Calculated properties

* BiIn2Te3(10-10) surface (P-3m1), thickness t = 3.8 Å: DFT-PBE (remark: doubtful) electronic density of states near the Fermi level (within about 0.2 eV) 0.435 states/eV per atom
* Ni2HfSi2(100) surface (I4/mmm), thickness t = 3.7 Å: DFT (r2SCAN) surface energy 2.23 J/m²
* WNbTa2C4 (P3m1), substitutional Bi impurity at the Ta site (Bi_Ta) (site 2 of 2), on 1 of 8 sublattice sites: DFT-PBEsol lattice parameter a 3.129 angstrom, unit-cell parameter c 10.68 angstrom, mean dopant-site bond length (CN = 6) 2.388 angstrom, volume change per atom 2.866 %
* CdSiH6 (R-3), substitutional Ga impurity at the Si site (Ga_Si), on 1 of 4 sublattice sites: DFT-PBEsol (remark: doubtful: it includes the strain energy of another functional's geometry) substitution energy 1.14 eV
* SrBaLi2B6S12 (P1): PET-OMAD-S (machine-learned potential) bulk modulus K 22 GPa
* β-Sn (I41/amd), (110) surface, 6.3 Å film: PET-OMAD-S (machine-learned potential) surface energy 0.64 J/m²; vs experiment: Sn (I41/amd): mean surface energy = 0.673 J/m² (at melting point, in vacuum, zero creep)
* Hg8Cd2S8TeSe (Pm): MACE-MPA-0 (machine-learned potential) atomic volume 28.3 Å3/atom
* TaCs3O8 (I-42m), substitutional N impurity at the O site (N_O) (site 1 of 2), on 1 of 16 sublattice sites: DFT (r2SCAN) net μ_spin per cell 1.001 μ_B
* W2SSe3 (C2/m), freestanding sheet, 2-layer-thick film: DFT (LDA) electron affinity 4.24 eV
* HfLi2N2(10-11) surface (P-3m1), thickness t = 7.5 Å: DFT-PBE electron affinity 2.34 eV
* Fe2Mn (P-3m1): PET-OMat-S (machine-learned potential) softest optical mode frequency at q = 0 (negative if unstable) 181.2 cm-1
* CsCl-type RuAl(110) surface, thickness t = 8.4 Å: BLYP electronic density of states near the Fermi level (within about 0.2 eV) 0.854 states/eV per atom